Computed values

Calculations on La<sub>2</sub>CuFeO<sub>6</sub> (space group R-3) with r2SCAN+U yield a quadrupole coupling size (Cu) of 0.300 MHz, a highest NQR line (Cu) of 0.150 MHz, a field gradient Vzz (Fe) of 0.79 ×10²¹ V/m², a field gradient's asymmetry (Fe) of 0.00, a field gradient Vzz (O) of 7.60 ×10²¹ V/m² and a field gradient's asymmetry (O) of 0.13.
With r²SCAN, we obtain for Sc<sub>5</sub>Se<sub>7</sub> (space group C2/m) an absorption of a small sphere in water (400 to 700 nm) of 4.5 μm²/μm³ and an absorption of a small sphere in water (700 to 1350 nm) of 4.0 μm²/μm³.
With r2SCAN+U, we obtain for SrLaCuSbO<sub>6</sub> (space group Pc) a mean Bader basin volume (Sr) of 15.8 Å³, a mean Bader basin volume (La) of 18.0 Å³, a mean Bader basin volume (Cu) of 9.1 Å³, a mean Bader basin volume (Sb) of 8.7 Å³ and a mean Bader basin volume (O) of 12.8 Å³.
Calculations on Cu<sub>3</sub>Ni<sub>2</sub>RhO<sub>6</sub> (space group C2/m) with r2SCAN+U yield a volume of 11.1 Å³ per atom.
Calculations on KGaPaCl6 (space group P-31c) with r2SCAN+rVV10 yield a distance to the next valence band of its spin of 0.00 eV and a distance to the valence top of the other spin of 1.92 eV.
Calculations on Cu6ZnGa3 (space group P21/m) with r²SCAN yield an electrons per atom (filled shells, Cu 3d) of 9.7, a band centre from the Fermi level (filled shells, Cu 3d) of -3.51 eV, an electrons per atom (filled shells, Zn 3d) of 10, a band centre from the Fermi level (filled shells, Zn 3d) of -7.89 eV, an electrons per atom (filled shells, Ga 4s) of 1.3 and a band centre from the Fermi level (filled shells, Ga 4s) of -7.17 eV.
Calculations on ZrNi<sub>4</sub>Pt (space group F-43m) with r²SCAN yield an elastic constant (C11) of 344 GPa, an elastic constant (C12) of 154 GPa and an elastic constant (C44) of 110 GPa.
Calculations on C<sub>10</sub>H<sub>8</sub>Cu<sub>2</sub>N<sub>8</sub> (space group P2<sub>1</sub>/c) with r2SCAN+rVV10 yield a calculated least direct gap of 0.86 eV.
Calculations on ZrTa<sub>4</sub>Mn<sub>5</sub> (space group P4/mmm) with r²SCAN yield a states at the Fermi level per eV per atom of its element (Zr 4d) of 0.18, a states at the Fermi level per eV per atom of its element (Ta 5d) of 0.11 and a states at the Fermi level per eV per atom of its element (Mn 3d) of 0.44.
With r2SCAN+U+rVV10, we obtain for MnPdCl<sub>6</sub> (space group P-31m) an energy above hull of 53 meV/atom and a density of 3.16 g/cm³.
Calculations on ScCoSn<sub>2</sub> (space group Cmcm) with r²SCAN yield a mean Bader charge (Sc) of 1.49 e, a mean Bader charge (Co) of -0.74 e and a mean Bader charge (Sn) of -0.38 e.
Calculations on La<sub>5</sub>AuGa<sub>2</sub> (space group I4/mcm) with r²SCAN yield a states at the Fermi level of 0.92 per eV per atom.
With r²SCAN, we obtain for CaY<sub>2</sub>Au<sub>4</sub>In (space group R-3m) a mean Bader charge (Ca) of 1.38 e, a mean Bader charge (Y) of 1.78 e, a mean Bader charge (Au) of -1.30 e and a mean Bader charge (In) of 0.26 e.
With r²SCAN, we obtain for YPdTl (space group P-62m) a shear modulus of 29.0 GPa, a Young's modulus of 78.8 GPa, a Poisson ratio of 0.36, a density of 9.99 g/cm³, a hydrostatic bulk modulus of 91.0 GPa and a universal anisotropy index of 0.28.
Calculations on LaAs<sub>2</sub>P (space group Pm) with r²SCAN yield an electrons per atom (filled shells, La 5d) of 2.0, an electrons per atom (filled shells, La 4f) of 0.2, a band centre from the Fermi level (filled shells, La 4f) of -1.33 eV, an electrons per atom (filled shells, As 4s) of 1.7, a band centre from the Fermi level (filled shells, As 4s) of -10.78 eV and an electrons per atom (filled shells, As 4p) of 3.3.
Calculations on La2NiIr (space group Amm2) with r²SCAN yield a plasma frequency of 4.45 eV, a rms Fermi velocity of 5.50 ×10⁵ m/s, a resistivity times mean free path of 14.1 ×10⁻¹⁶ Ω m², a lowest plasma frequency of 3.73 eV, a highest plasma frequency of 4.92 eV and a resistivity times mean free path along best axis of 11.8 ×10⁻¹⁶ Ω m².
With r²SCAN, we obtain for NdCrS<sub>3</sub> (space group Pnma) a mean spins with what they induce (Cr) of 3 μB.
Calculations on Ba<sub>3</sub>Ag<sub>3</sub>Al (space group C2/m) with r²SCAN yield a volume of 33.4 Å³ per atom.
With r²SCAN, we obtain for Zr<sub>6</sub>CoGe<sub>2</sub> (space group P-62m) a resistivity times mean free path along worst axis of 21.4 ×10⁻¹⁶ Ω m² and a spin polarisation of current of 0.0 %.
Calculations on Cs<sub>5</sub>FeO<sub>4</sub> (space group P2<sub>1</sub>/c) with r2SCAN+U+rVV10 yield a gap slope with pressure of 176 meV/GPa, a calculated gap slope with log volume of -4.65 eV, a calculated least direct gap slope with log volume of -4.68 eV, a log moment slope with log volume of 0.01 and a hydrostatic bulk modulus of 26.4 GPa.
With r²SCAN, we obtain for MgRh<sub>2</sub>Al<sub>2</sub> (space group P4/mbm) a shear modulus of 61.3 GPa, a Young's modulus of 162 GPa, a Poisson ratio of 0.32, a density of 6.40 g/cm³, a hydrostatic bulk modulus of 154 GPa and a universal anisotropy index of 2.5.
Calculations on MgP<sub>4</sub> (space group P2<sub>1</sub>/c) with r²SCAN yield a shear modulus of 41.8 GPa, a Young's modulus of 103 GPa, a Poisson ratio of 0.23, a density of 2.49 g/cm³, a hydrostatic bulk modulus of 62.8 GPa and a universal anisotropy index of 0.30. In experiments on it, the density is 2.56 g/cm³ (CdP4 type, powder, directly measured density).
With r²SCAN, we obtain for IrCuSn2 (space group P-3m1) a reflectance (450 nm) of 58 %, a reflectance (550 nm) of 57 %, a reflectance (633 nm) of 59 % and a reflectance (650 nm) of 59 %.
With r²SCAN, we obtain for Sr<sub>3</sub>Au<sub>4</sub>Ga<sub>4</sub> (space group Immm) a formation energy of -0.68 eV per atom.